{"formula": "Au2Ag7", "sg": "No. 189", "xc": "r²SCAN+SOC", "computed E_gap [eV]": 0.00}
{"formula": "half-Heusler ZrNiGe", "sg": "No. 216", "case": "(110) facet, t_film = 10.3 Å", "xc": "DFT (PBEsol)", "computed E_gap [eV]": 0.00}
{"formula": "Sr2HgGe", "sg": "No. 225", "case": "(110) facet, t_film = 13.6 Å", "xc": "SOGGA", "computed E_gap [eV]": 0.00}
{"formula": "LuPd2Si", "sg": "No. 62", "case": "(100) facet, t_film = 10.7 Å", "xc": "HSE06 hybrid DFT", "computed E_gap [eV]": 0.00}